First-principles data

With DFT-LDA, we obtain for CuAl (P-6m2) (uniaxial strain ∥ [0001]: -0.75%) a N(E) within ~0.2 eV of EF of 0.224 states/eV per atom, an average electron speed at the Fermi level of 8.626 10⁵ m/s, an E_strain of 0.517 meV/atom and a longitudinal stress in uniaxial tension (+) or compression (−) of -1.860 GPa. With RPBE, we obtain for PtPdSi4 (R-3m) (at the lattice parameters of PtPdNi4) a N(E) within ~0.2 eV of EF of 0.370 states/eV per atom. Calculations on Ti3Co2NiSi3 (Amm2) with PW91 yield a N(E) within ~0.2 eV of EF of 0.745 states/eV per atom. With WC, we obtain for Nb3Mo3Al2 (Pmm2) (uniaxial strain ∥ [100]: +1.6%) a N(E) within ~0.2 eV of EF of 0.940 states/eV per atom. Calculations on A15 Mo3Al (Pm-3n) with WC yield a N(E) within ~0.2 eV of EF of 0.462 states/eV per atom. With GGA-PBE, we obtain for HfZr3TiN5 (Cm) (+2.4% strain along the [001] axis, no transverse cell relaxation) a N(E) within ~0.2 eV of EF of 0.370 states/eV per atom. Calculations on Pb4C3Ge (P-4m2) (at 6 gigapascals) with GGA-PBEsol yield a N(E) within ~0.2 eV of EF of 0.153 states/eV per atom. Calculations on TaW2N3 (P-3m1) (at 9 gigapascals) with GGA-PBEsol yield a N(E) within ~0.2 eV of EF of 0.464 states/eV per atom. With GGA-PBE, we obtain for PtSi (F-43m) a N(E) within ~0.2 eV of EF of 0.404 states/eV per atom, an average electron speed at the Fermi level of 9.551 10⁵ m/s, a Voigt–Reuss–Hill shear modulus of 2.43 GPa and a Hill Young's modulus EH of 7.23 GPa. Calculations on ZrN (P63/mmc) (+1% uniaxial strain along [0001], other dimensions held) with r2SCAN meta-GGA yield a N(E) within ~0.2 eV of EF of 0.279 states/eV per atom, an E_strain of 1.981 meV/atom and a longitudinal stress in uniaxial tension (+) or compression (−) of 5.386 GPa. Calculations on 4H-Au (P63/mmc) with GGA-PBEsol yield a N(E) within ~0.2 eV of EF of 0.296 states/eV per atom. With LDA (VWN), we obtain for TiVN2 (Pmm2) (-1% biaxial strain in the (010) plane) a N(E) within ~0.2 eV of EF of 0.769 states/eV per atom and an average electron speed at the Fermi level of 2.198 10⁵ m/s.